Crystal & Symmetry & System & Functional & Remark & Result \\
\hline
SrCrF₆ & R3̄m, no. 166 & - & PBEsol+SOC & - & magnetic moment 0.25 μB/atom \\
Ga3VO7 & R3m & -1% biaxial strain in the (11-20) plane & r2SCAN & - & strain energy 1.743 meV/atom; half-trace of the in-plane stress tensor (compression negative) -2.342 GPa \\
ordered BeHg₀.₅Zn₀.₅Se₂ & Cm, no. 8 & under +5.4% shear between [100] and [010] & HISS & - & computed Eg 2.44 eV \\
Pd₂Si & R3̄m, no. 166 & - & PBEsol & - & (ρλ)_avg over directions 12.86 10⁻¹⁶ Ω m²; resistivity–mean free path product in the basal plane 12.46 10⁻¹⁶ Ω m²; ρλ figure of merit for c-axis transport 13.75 10⁻¹⁶ Ω m²; energy relative to the P6̄2m phase 100.2 meV/atom; Poisson's ratio from the Hill-averaged bulk and shear moduli 0.344; polycrystalline longitudinal sound velocity 5.338 km s⁻¹ \\
SrO₂ & Cmcm, no. 63 & cell parameters taken from CaO₂ & HSE06 & - & computed Eg^dir 5.011 eV \\
La₃InCu₄O₈ & R3̄m, no. 166 & - & PBEsol & - & ΔEf -2.02 eV per atom \\
InBiO₂ & P6₃/mmc, no. 194 & - & r2SCAN+SOC & - & V/N 16.9 Å³ per atom \\
BiSe₂S₃F & P1, no. 1 & - & HSE06+D3(BJ) & - & ΔEf -0.46 eV per atom \\
Mg₃SSeTe & Cm, no. 8 & - & r2SCAN & - & static εr 7.0 \\
CoAu₅ & Cmmm, no. 65 & - & PBEsol & not the ground state & electronic DOS in a window of about ±0.2 eV centered on the Fermi energy 0.900 states/eV per atom; spin polarization P close to the Fermi level -66.94 %; modulus of rigidity (Hill average) 26.23 GPa; Young's modulus E in the Hill approximation 74.88 GPa; largest single-site spin moment (m_max) 1.792 Bohr magnetons; Poisson's ratio from the Hill-averaged bulk and shear moduli 0.427 \\
Ti6Sc2O & P-3m1 & - & r2SCAN+D3(BJ) & - & V/N 16.7 Å³ per atom \\
ordered Cs₁.₅Rb₀.₅PdTe₂ & C2, no. 5 & under 2 GPa & PBEsol & without LO-TO splitting & highest Γ-point phonon frequency 213 cm⁻¹ \\
CuGePS & R3m, no. 160 & under +2.25% shear between [11̄00] and [112̄0] & HSE06 & - & strain energy 1.453 meV/atom; tangential stress 1.088 GPa \\
CsCl-type TiCo & - & under +2.25% shear between [001] and [110] & PBEsol & - & magnetic moment 0.39 μB/atom \\
Al₃BP₃As & Pmm2, no. 25 & -0.75% equibiaxial strain in (001) & optB86b-vdW & - & V/N 18.6 Å³ per atom \\
MgIrCuGa & F4̄3m, no. 216 & - & SG4 & - & C44 90.05 GPa; Poisson's ratio from the Hill-averaged bulk and shear moduli 0.398 \\